DFT results

W_5 cluster supported on a MoS2 monolayer (lowest flat-lying form) was studied in r²SCAN+rVV10 (remark: the program warned about an electronic state; the flat form isn't level), where its shortest intracluster W–W distance equals 2.35 angstrom, its nearest-neighbor distance to a surface S atom equals 2.25 angstrom, its cluster net charge from Bader analysis equals 2.23 e, its net spin magnetization of the cluster by Hirshfeld partitioning equals 0.0 μB and its adhesion energy from a single-point free-cluster reference at the supported geometry (positive if bound) equals 6.30 eV.

Within HSE06 on r²SCAN geometries, an O atom (of a hydroxyl; neighbours Ga at 1.93 Å (which has 4 O), In at 2.35 Å (6 O); H at 0.975 Å; 0.97 Å from the defect) at interstitial H (charge +1; as a hydroxyl; nearest metals Ga at 2.4 Å, In at 2.6 Å, In at 2.8 Å, Zn at 2.9 Å and Ga at 3.1 Å) in InGaZnO4 (amorphous, quench rate = 270 K/ps) (remark: such values missed their lab check; a learned potential made the glass) is found to have a ¹⁷O quadrupole coupling constant (C_Q) of -6.10 MHz and an electric-field-gradient (EFG) asymmetry η of 0.52.

The etch step (*O)2SiF(OH) + HF(g) + HF(g) → (*O)SiF2(OH) + *OH + HF(g) (HF breaking the Si-O back bond, with a second HF as the proton's relay) on amorphous SiO2 with 4.1 OH per nm² (at a site where one Si atom starts bonded to F at 1.59, O at 1.59, O at 1.61, O at 1.63 Å, 1.45 nm² cell) was studied in transition-state theory on rev-vdW-DF2//r²SCAN+rVV10 (remark: r2SCAN+rVV10 missed its lab check on barriers; one patch of a glass that a learned potential made; one site of one small amorphous model; the reference surface relaxed to a lower form; the surface is metastable, as it has a lower form), where its log10 of the unimolecular rate constant in s⁻¹ at 25 °C, adsorbed state to transition state equals -1.6, its log10 of the unimolecular rate constant in s⁻¹ at 250 °C, adsorbed state to transition state equals 3.9 and its log10 of the unimolecular rate constant in s⁻¹ at 600 °C, adsorbed state to transition state equals 6.8.

Within RPBE, O at the Σ7 (321) symmetric tilt boundary with a [-111] tilt axis in fcc copper (1.05 solute atoms per nm²) (remark: the same calculation in r2SCAN missed its lab check) is found to have a strongest-binding-site segregation energy, relative to the most stable site in bulk Cu (negative if bound) of -0.78 eV.

the elementary step AlHCl* + * → AlH* + Cl* on Ru(0001) was studied in rev-vdW-DF2, where its breaking Al-Cl bond distance at the TS equals 2.56 angstrom, its imaginary frequency of the transition state (magnitude, rigid slab) equals 63 cm-1, its Q_ads^TS (Bader, net) equals 0.35 e and its E_ZPE(TS) − E_ZPE(IS) equals -0.01 eV.

H2S adsorbed on Si(111), with one Cl on each top Si atom (coverage 0.87 per nm², intact) was studied in rev-vdW-DF2//r²SCAN+rVV10 (remark: not checked against measurements), where its ΔE_ads (negative means binding) equals -0.13 eV.

CF4 on fluorinated monoclinic HfO2(-111) with 18.3 F/nm² (coverage 0.76 per nm², intact) was studied in rev-vdW-DF2//r²SCAN+rVV10 (remark: not checked against measurements; the surface is metastable, as it has a lower form), where its ΔE_ads (negative means binding) equals -0.18 eV.

the L12 Al3Sc(111) / 3 atomic planes of Ta-terminated rock-salt TaN(111) / L12 Al3Sc(111) junction (listed from the bottom up, matched at 4:13:4 surface cells, strained by up to 2.1%, each crystal's close-packed rows turned from the last one's by 14° then 14°, the two leads aligned) was studied in LAK + Landauer transport (remark: the same calculation in r2SCAN missed its lab check on sharp joins of pure metals; an idealized interface), where its area-normalized resistance equals 2.45 fΩ m², its mean electron reflectance equals 56.9 % and its Landauer G/A equals 0.2326 ×10¹⁵ S/m².

Within a mean-field microkinetic model on optB88-vdW//rev-vdW-DF2 (worse than guessing on published processes), thermal ALD of Ir on Ir(211) using CpIr(C2H4)2 and H2 (doses: 10 Pa for 2 s then 100 Pa for 10 s, with 5 s purges) (remark: this model missed its lab check; every site acts as a step edge in the model; the precursor already loosens a ligand as it lands; the model has no sink for the precursor's carbon, so any that stays limits growth; the window has gaps) is found to have a low-temperature edge of the ALD window for temperatures scanned from 50 to 400 °C of 50 °C.

An O atom (bonded to 3 Zr at 2.08 to 2.16 Å; 4.2 Å into the monoclinic ZrO2(010) from the electrode's outer plane) in a stack of monoclinic ZrO2(010) between TiN(001) electrodes with 5.5 more O per nm² was studied in LAK ΔSCF on r²SCAN geometries (remark: atoms' shifts narrowly missed their lab check; one small model of the interface; the oxide's binding energies are probably too high), where its O 1s XPS peak position in binding energy (EF = 0, calibrated to one measured peak) equals 530.17 eV.

HCp adsorbed on the molybdenum (111) surface was studied in rev-vdW-DF2 (remark: this method missed its lab check), where its binding energy to the surface (negative if bound) equals -2.31 eV and its ΔE_form (ref. CH4(g) and H2(g)) equals 3.69 eV.

TiF4* on Si/Ti-terminated Ti5Si3(0001) was studied in RPBE//rev-vdW-DF2 (remark: the same calculation in rev-vdW-DF2 missed its lab check; the program warned about an electronic state), where its binding energy to the surface (negative if bound) equals -1.11 eV and its formation energy with Ti(s), HF(g) and H2(g) as reference states equals -6.80 eV.

Within r²SCAN+rVV10, an inhibitor layer of chlorotrimethylsilane (bound by SiMe3Cl + H* → SiC3H9* + HCl) on amorphous Si3N4, surface groups: 4.3 NH2/nm² + 4.3 NH/nm² (1.16 nm² cell, 0.9 molecules per nm²) (remark: one patch of a glass that a learned potential made; the slab has a lower form; this layer may not form) is found to have a mean d_Si-N at the adsorbate-surface interface of 1.72 angstrom, an average Bader charge on each molecule's largest adsorbed fragment of 0.79 e and a Δμz of the cell relative to the uninhibited surface, with z along the outward normal and positive meaning positive end outward of -0.14 e Å.

Within optB88-vdW//rev-vdW-DF2, the formation of 2 C2* from adsorbed CCCC on the Si-terminated (011) facet of PtSi (axis lengths c > a > b) (remark: not checked against measurements) is found to have a ΔE of reaction with adsorbates at infinite separation of 2.30 eV.

hydrogen interstitial defect in amorphous In-Ga-Zn oxide of metal composition In:Ga:Zn = 2:2:1 (charge -1, as a hydroxyl whose O is bonded to Ga at 2.00 Å, In at 2.23 Å, In at 2.59 Å, with the next O 2.36 Å from H) was studied in r²SCAN (remark: a learned potential made the glass; this method's wavenumbers just missed their lab check), where its harmonic vibrational frequency of the O-H stretch equals 3678 cm-1, its oxygen–hydrogen bond length equals 0.969 angstrom and its net Bader charge of H equals 0.59 e.

Within transition-state theory on r²SCAN+rVV10, the reaction Hf(NMe2)4 → Hf(NMe2)3* + NMe2* (Hf(NMe2)4 = tetrakis(dimethylamido)hafnium) at a full inhibitor layer of thiophene (bound by thiophene → C4H4S*; 2.7 per nm²) on clean (110) surface of tungsten (1.48 nm² cell, gas at 10 Pa) (remark: not checked against measurements; other bonds change too; the product can fall back, so it assumes a further step that takes 1 s; with estimated vibrations) is found to have a log10 of the net turnover frequency in s⁻¹ at 150 °C, neglecting competing reactions of -14.5, a log10 of the net turnover frequency in s⁻¹ at 250 °C, neglecting competing reactions of -13.1 and a log10 of the net turnover frequency in s⁻¹ at 350 °C, neglecting competing reactions of -12.6.

C_i at the Σ5 (210)[001] STGB in NiAl (CsCl type) (5.45 solute atoms per nm²) was studied in PBEsol + Landauer transport (remark: the same calculation in r2SCAN missed its lab check on pure metals' clean boundaries; the solute changed the boundary's structure; may not be converged), where its RA_doped − RA_clean equals 0.142 fΩ m², its area-normalized resistance equals 0.925 fΩ m², its mean electron reflectance equals 48.6 % and its Landauer G/A equals 0.5253 ×10¹⁵ S/m².

A Ga atom (bonded to 5 O; 2.76 Å from the defect) at interstitial H (charge -1; as H on metal; nearest metals Ga at 1.6 Å, Ga at 2.0 Å, Ga at 2.8 Å, In at 3.2 Å and In at 3.2 Å) in a-InGaO (In:Ga = 1:1) was studied in LAK on r²SCAN geometries (remark: such values missed their lab check; a learned potential made the glass; usually not the lowest form at this charge), where its nuclear quadrupole coupling constant C_Q of ⁷¹Ga equals -13.2 MHz.

the gas-phase reaction Ba(OAc)2 → Ba(OAc) + OAc was studied in ωB97M(2)//PBE0-D3(BJ) (remark: not checked against measurements), where its bond strength as the dissociation enthalpy at T = 298 K equals 516.1 kJ/mol.

Within harmonic transition-state theory on RPBE//rev-vdW-DF2, CH3C* dissociation into CH3* and C* on the Si-terminated TaSi2(10-12) surface (remark: the surface itself rearranges) is found to have a log10 k_fwd (s⁻¹) at 200 °C of -7.8, a log10 k_fwd (s⁻¹) at 300 °C of -4.0, a log10 k_fwd (s⁻¹) at 400 °C of -1.4 and a log10 of the site-normalized backward rate constant in s⁻¹ at unit coverages, 300 °C of 1.3.

Within RPBE//rev-vdW-DF2, the reaction Mo(NH)(OH)Cl2* → Mo(OH)Cl2* + NH* on Mo/N-terminated β-Mo2N(001) (remark: this method puts whole depositions too far uphill; the program warned about an electronic state) is found to have a ΔE of reaction with adsorbates at infinite separation of 0.52 eV.

Within r²SCAN+rVV10 on rescaled rev-vdW-DF2 geometries, one molybdenum atom incorporated on the aluminum sublattice of CoAl at 2.1 Å below the Al/Co-terminated (110) face (remark: the same calculation in rev-vdW-DF2 missed its lab check on pure metals; the slab may have a lower magnetic state) is found to have a substitution energy E_sub (Mo on the Al site, elemental solid reference states) of 1.36 eV and an impurity segregation energy, E(this site) − E(same site type 4.1 Å deep) of -0.67 eV.